First-principles data

When Ta5Cu4Ge4 [I4/m, no. 87] is calculated with r2SCAN, the bulk elastic modulus is 195 GPa.
We ran r2SCAN on Pd2ZnAl3 [P4/mmm, no. 123] and found that its mean Bader charge on palladium atoms is -1.88 e, its mean Bader charge on zinc atoms is -0.62 e and its mean Bader charge on aluminum atoms is 1.46 e.
When lithium orthoniobate [P2/c, no. 13] is calculated with GW (G0W0@r²SCAN), the calculated smallest direct gap is 6.33 eV, the quasiparticle weight at the valence band maximum is 0.77, the quasiparticle weight at the conduction band minimum is 0.80, the calculated E_gap with SO coupling is 6.25 eV and the calculated spin-orbit-corrected direct band-gap energy is 6.33 eV.
We ran r2SCAN on Mn3SnN antiperovskite and found that its manganese 3d occupation number per atom is 5.6, its band center ε_3d − EF of occupied Mn states is -2.93 eV, its tin 5s occupation number per atom is 1.6, its band center ε_5s − EF of occupied Sn states is -8.45 eV, its tin 5p occupation number per atom is 3.3 and its band center ε_5p − EF of occupied Sn states is -3.65 eV.
We ran r2SCAN on BaCa2Mg [P4mm, no. 99] and found that its reflectivity at 450 nm is 54 %, its reflectivity at 550 nm is 53 %, its reflectivity at 633 nm is 65 % and its reflectivity at 650 nm is 65 %.
When CuAu5 [P4/mmm, no. 123] is calculated with r2SCAN, the calculated band gap is 0.00 eV.
When La2Rh4GeP3 [P-4m2] is calculated with r2SCAN, the d ln μ/d ln V of the magnetic moment μ is 8.03 and the incompressibility K is 151 GPa.
When the 99Ru Mössbauer spectrum of ScRuGa3 [Pm-3m, no. 221] is calculated with r2SCAN, the Ru isomer shift relative to Ru metal is -0.39 mm/s, the Ru Mössbauer quadrupole coupling constant e²qQ is 0.13 mm/s, the electric field gradient Vzz at Ru is 1.70 ×10²¹ V/m² and the ruthenium electric field gradient (EFG) asymmetry parameter is 0.00.
We ran r²SCAN+U shifted to the HSE06 gap on Mg3VO4 [Cmmm, no. 65] and found that its long-wavelength index of refraction is 1.84, its optical permittivity ε_opt is 3.37, its index of refraction n for 589 nm light is 1.87, its double refraction at long wavelengths is 0.057, its birefringence at a wavelength of 589 nm is 0.070 and its Abbe number (νd) is 42.
When PrBS3 [Pna21, no. 33] is calculated with r2SCAN, the mean Bader charge on praseodymium atoms is 2.02 e, the mean Bader charge on boron atoms is 1.77 e and the mean Bader charge on sulfur atoms is -1.26 e.
We ran r²SCAN+U on Ni3PtO2(BO3)2 [C2/m, no. 12] and found that its B/G is 2.39, its longitudinal sound velocity vL is 6.61 km/s, its transverse sound velocity is 3.42 km/s, its Debye-averaged speed of sound is 3.83 km/s, its Debye characteristic temperature is 536 K and its glass limit of κ_lat is 1.7 W/(m·K).
We ran HSE06 on ludwigite (Mg2FeO2(BO3)) and found that its calculated smallest direct gap is 3.02 eV.
We ran r2SCAN on NaCa2RuO6 [P21/c] and found that its local magnetic moment on Ru is 0.54 Bohr magnetons.
We ran r²SCAN+rVV10 on C12H12O3S [P-1, no. 2] and found that its effective mass of electrons is 4.70 m_e.
When Sc2TaNbGe2 [P-4m2, no. 115] is calculated with r2SCAN, the Fermi-level DOS projected onto Sc 3d orbitals (per eV per Sc atom) is 0.65, the Fermi-level DOS projected onto Ta 5d orbitals (per eV per Ta atom) is 0.49, the Fermi-level DOS projected onto Nb 4d orbitals (per eV per Nb atom) is 0.49, the Fermi-level DOS projected onto Ge 4s orbitals (per eV per Ge atom) is 0.006 and the Fermi-level DOS projected onto Ge 4p orbitals (per eV per Ge atom) is 0.072.
We ran r2SCAN on Co2AlGe2 [P-3m1, no. 164] and found that its mean Bader charge on cobalt atoms is -0.96 e, its mean Bader charge on aluminum atoms is 1.96 e and its mean Bader charge on germanium atoms is -0.02 e.
When La3Fe2In3 [C2/m] is calculated with r2SCAN, the net magnetic moment μ is 0.00 μB/atom.
When AlSnO3 [P-31m, no. 162] is calculated with r2SCAN, the mean Bader charge on aluminum atoms is 2.60 e, the mean Bader charge on tin atoms is 1.88 e and the mean Bader charge on oxygen atoms is -1.49 e.
When Lu2Ni12P7 [P-6, no. 174] is calculated with r2SCAN, the spectral width of the indefinite-permittivity range is 0.00 eV and the avg. Im ε_inter for λ from 800 to 2500 nm is 41.
We ran r2SCAN on Y3Mg7Ir4 [C2/m, no. 12] and found that its imaginary part of the interband dielectric function at 3 eV is 13 and its imaginary part of the interband dielectric function at 5 eV is 4.4.
We ran r2SCAN on Y2ZnInAl [P21/m, no. 11] and found that its average volume of yttrium atoms by Bader partitioning is 18.5 Å³, its average volume of zinc atoms by Bader partitioning is 24.8 Å³, its average volume of indium atoms by Bader partitioning is 35.9 Å³ and its average volume of aluminum atoms by Bader partitioning is 19.9 Å³.
We ran r2SCAN on Ir3PtGe4 [Pm] and found that its electronic DOS at the Fermi energy is 0.32 per eV per atom.
We ran r²SCAN+rVV10 on PdSn4P2 [P2/m] and found that its bulk elastic modulus is 68 GPa.
We ran HSE06 on MnVO4 [Imma, no. 74] and found that its calculated band gap is 2.82 eV.